Calculated properties

Within DFT-LDA, the (11-20) surface of Ni2TiHfSi2 in R3m, #160 (thickness t = 9.9 Å) is found to have an electron work function of 4.30 eV. Within DFT (PBEsol), the neutral S vacancy (next to 1 Pt and 2 Sn) in a sheet of PtSnTaS6 (supercell of 27 atoms) is found to have a height difference Δz between the highest and lowest atoms of 3.301 Å, an average outward breathing displacement of the defect's nearest neighbours of 0.000 Å and a largest displacement of a host atom of 0.678 Å. VLaSrO4 in Cmcm, #63 was studied in r2SCAN meta-GGA, where its formation enthalpy equals -3.21 eV atom⁻¹. Within r2SCAN meta-GGA, the (10-10) surface of AgRbF2 in R-3m, #166 (thickness t = 4.7 Å) is found to have an ionization potential (IP) of 4.67 eV. A Lu atom occupying an In lattice site in InPd3 in Pm-3m, #221 (1 out of 8) was studied in HSE06 hybrid DFT, where its density of states within about 0.4 eV of the Fermi energy equals 0.505 states/eV per atom. Within WC, Ga2IrCr in Fm-3m, #225 (remark: doubtful: it includes the strain energy of another functional's geometry) is found to have a formation enthalpy of -0.23 eV atom⁻¹. Within HSE06 hybrid DFT, CoZrGe in P4/nmm, #129 is found to have a density of states within about 0.2 eV of the Fermi energy of 0.538 states/eV per atom. Within r2SCAN meta-GGA, the neutral Zr self-interstitial in Zr8C4O in P-4m2, #115 (supercell of 26 atoms) is found to have a density of states within about 0.4 eV of the Fermi energy of 0.527 states/eV per atom. Sb substituting for S in beta-GaS in P63/mmc (1 in 16) was studied in r2SCAN+D3(BJ)-ATM (remark: doubtful), where its calculated largest gap near EF equals 1.265 eV. Experimentally, undoped GaS (P63/mmc) has a band gap of 2.5 eV. Within DFT (PBEsol), Li2AgAsS4 in I-42m is found to have a stiffness matrix element C13 of 33.74 GPa, a stiffness matrix element C33 of 45.06 GPa, a stiffness matrix element C44 of 14.87 GPa, a ν_VRH of 0.351, a longitudinal wave velocity of the polycrystalline aggregate of 4.238 km/s and a shear sound speed (polycrystalline) of 2.033 km/s. A neutral Pd antisite on the Ga site (4-fold site) in AlGa3Pd4Sr2 in P-4m2, #115 (supercell of 40 atoms) was studied in HSE06 hybrid DFT, where its density of states within about 0.4 eV of the Fermi energy equals 0.413 states/eV per atom. Within r2SCAN meta-GGA, a Pt atom occupying a Co lattice site (6-fold site) in AlCo4Y in P-6m2, #187 (1 out of 24) is found to have an a of 5.042 Å, a c-axis lattice parameter of 3.935 Å, a mean dopant–neighbour distance over the 6 closest atoms of 2.512 Å and a ΔV/V (per-atom volumes) of 1.215 %. The (101) surface of In2Ti4Hf2C in I4/mmm, #139 (thickness t = 14.7 Å) was studied in r2SCAN meta-GGA, where its density of states within about 0.2 eV of the Fermi energy equals 0.989 states/eV per atom. Within DFT (PBEsol), a Mg atom occupying a Ni lattice site in NiLaO2 in P4/mmm, #123 (1 out of 8) is found to have a density of states within about 0.4 eV of the Fermi energy of 0.191 states/eV per atom, a spin polarization around the Fermi energy of -2.24 %, a total spin moment ms of the cell of 1.206 μB and a maximum atom-resolved spin moment of 0.704 μB. LaAg2Al3 in P6/mmm was studied in r2SCAN meta-GGA, where its density of states within about 0.4 eV of the Fermi energy equals 0.273 states/eV per atom. Bi3Sn2Au6Sb in Amm2, #38 was studied in r2SCAN meta-GGA, where its D_calc equals 12.28 g/cc, its average nearest-neighbor distance equals 2.853 Å, its a equals 5.791 Å, its b lattice parameter equals 5.786 Å, its c-axis lattice parameter equals 17.49 Å and its average distance from Sb to its 6 nearest neighbors equals 2.874 Å.